Simulation summary

Y₃Al₅O₁₂, diffusion of interstitial carbon, garnet, q=+4 | r2SCAN meta-GGA (remark: this method missed its lab check) | activation energy for 3D migration 2.13 eV
InGaZnO4 [P2/m], interstitial F next to interstitial H, an ordered alloy | HSE06 hybrid DFT (remark: shallow levels aren't counted) | lowest charge at which the defect is stable 0 e
tetragonal rutile SnO₂, indium on the tin site adjacent to zinc on the tin site (In_Sn–Zn_Sn) | HSE06 hybrid DFT (remark: the host may rearrange around In_Sn–Zn_Sn(0); shallow levels aren't counted) | maximum stable charge 0 e
CaPt₄Au (110) [F4̄3m, No. 216], top layer CaPt₂Au, then 2 Pt | r2SCAN meta-GGA | work function 4.17 eV
β1-Cu₃Al, dilute Fe dopant | r2SCAN meta-GGA (remark: it replaces Cu; with a chemical potential of -0.06 eV for the replaced atom) | solution energy relative to the elemental solute 0.51 eV
K₂MoOCl₅ (001) [Pnma, No. 62], top layer Cl, then OCl and Cl | r2SCAN+rVV10 | outward displacement of the outermost Cl atoms relative to the slab centre -0.10 Å
SiC, diffusion of interstitial gallium, 4H, q=+1 | r2SCAN meta-GGA (remark: this method missed its lab check) | migration energy barrier Em within the (0 0 1) plane 1.76 eV
Cu₂InAlSe₄ [I4̄, No. 82], indium on the copper site (In_Cu), site 2c at 0 0.5 0.25 | r2SCAN with HSE06 band edges | unpaired-electron count n_unp at a net charge of +2 0.00 | unpaired-electron count n_unp at a net charge of +1 1 | unpaired-electron count n_unp at a net charge of 0 0.00